Computed values

| formula | method | remark | result |
|---|---|---|---|
| MgF2(101)/Ru(0001) | r²SCAN+rVV10 | an idealized interface; this method failed its lab check | frozen-ion A/C of the interface -0.3 m²/F; interface contribution to EOT (frozen ions) -0.1 Å |
| ZnGeAs2(110) covered by AlP(110), fit 4 | r²SCAN+rVV10 | this method missed its lab check | valence band discontinuity ΔEv (positive if higher in AlP) -1.17 eV; conduction band discontinuity ΔEc (positive if higher in AlP) 0.12 eV |
| GeSe(100) with a LaS(100) overlayer | r²SCAN+rVV10 with HSE06 band edges | this method failed a lab check: a barrier's change between two metals on one substrate | electron injection barrier 0.03 eV; hole injection barrier 1.30 eV |
| tetragonal PbTiO3(100)/SnSe2(0001) | r²SCAN+rVV10 | - | ideal work of separation (W_sep) 0.35 J/m²; closest atomic contact across the interface 3.10 Å; interface dipole barrier 0.21 eV |
| C2/m Sr2Ru3O10(100) on C2/m AlWO4(20-1) | r²SCAN+rVV10 | this method failed a lab check: work of separation | ideal work of separation (W_sep) 0.54 J/m² |
| Ni(111) bonded to antifluorite-structured Na2O(110) | r²SCAN+rVV10 | this method failed a lab check: a work of adhesion's change between two substrates | separation work 1.23 J/m²; work of adhesion (limited to the metal's work of cohesion) 1.23 J/m²; contact angle θ 120 degrees |
| MgSe(100) covered by Ba4As2O(001) | r²SCAN+rVV10 with HSE06 band edges | - | valence band discontinuity ΔEv (positive if higher in Ba4As2O) 1.05 eV; conduction band discontinuity ΔEc (positive if higher in Ba4As2O) -0.36 eV |
| RhIn/AlN(0001) metal-semiconductor junction | r²SCAN with HSE06 band edges | this method failed its lab check | electron injection barrier 2.75 eV; hole injection barrier 2.86 eV |